Calculations on hexagonal Be2Hf intermetallic (P6/mmm, #191) with PBEsol yield a DOS within ~0.4 eV of EF of 0.578 states/eV per atom. With HISS, we obtain for Ag_Mn (next to 6 Al and 6 Mn) in rhombohedral Al8Mn5 (1 in 10) a DOS within ~0.4 eV of EF of 0.329 states/eV per atom, an electron spin polarization in an energy window around EF of -22.22 % and a largest on-site spin moment of 3.924 μ_B. Calculations on neutral v_Zr in tetragonal HfZrCu2Sn4 intermetallic (P4mm, #99) (32-atom cell) with HSE06 yield a DOS within ~0.4 eV of EF of 0.356 states/eV per atom. With r²SCAN, we obtain for Al substituting for Ge in CoNi3GeSi3 (R3) (1 in 4) a DOS within ~0.4 eV of EF of 0.309 states/eV per atom. With HSE06, we obtain for Sm_Y in tetragonal YScGa intermetallic (P4/nmm, #129) (1 in 8) (remark: doubtful: the cells may be in different spin or electronic states, so their differences needn't come from the stated change) a DOS within ~0.4 eV of EF of 0.554 states/eV per atom and a total spin moment per cell of 14.21 μ_B. With HISS, we obtain for tetragonal YRhBi2 intermetallic (P4/nmm, #129) a DOS within ~0.4 eV of EF of 0.517 states/eV per atom. With HSEsol, we obtain for a neutral Al vacancy (11-fold site) in CaPd4Al6 (P-6m2) (33-atom cell) a DOS within ~0.4 eV of EF of 0.315 states/eV per atom. With optB86b-vdW, we obtain for neutral v_Si (site 2 of 3) in tetragonal strontium platinum gold silicide (Sr2Pt3AuSi4) (P-4m2, #115) (40-atom cell) a DOS within ~0.4 eV of EF of 0.469 states/eV per atom. Calculations on Si_Ge (site 3 of 4) in orthorhombic zirconium copper germanide (Zr2CuGe4) (Cmcm, #63) (12.5% Si) with PBEsol yield a DOS within ~0.4 eV of EF of 0.294 states/eV per atom. Calculations on MgCd3Cu6Si2 (P3m1) with HSE06 (remark: doubtful) yield a DOS within ~0.4 eV of EF of 0.170 states/eV per atom. With optB88-vdW, we obtain for Nb3MoS7Se (R3m) a DOS within ~0.4 eV of EF of 0.563 states/eV per atom. With r²SCAN, we obtain for Pb substituting for Al in Cu9GaAl2 (P4/mmm) (1 in 8) a DOS within ~0.4 eV of EF of 0.278 states/eV per atom. Calculations on Cd_Ag in trigonal NiAgCu2In2 intermetallic (P3m1, #156) (1 in 6) with HSE06 yield a DOS within ~0.4 eV of EF of 0.258 states/eV per atom. With optB88-vdW, we obtain for triclinic barium iron nitride (BaFeN3) (P-1, #2) a DOS within ~0.4 eV of EF of 0.338 states/eV per atom, an electron spin polarization in an energy window around EF of -27.49 % and a largest on-site spin moment of 0.238 μ_B. Calculations on As_N (site 2 of 2) in trigonal CN2Nb6 (P312, #149) (1 in 6) with OFR2 yield a DOS within ~0.4 eV of EF of 0.424 states/eV per atom. Calculations on hexagonal niobium selenide (NbSe2) (P63/mmc, #194) with r²SCAN+rVV10+SOC yield a DOS within ~0.4 eV of EF of 0.608 states/eV per atom.